Compound  Functional  Remark  top zone-centre optical mode [1/cm]
cubic lithium antimonide  PBE  without LO-TO splitting  332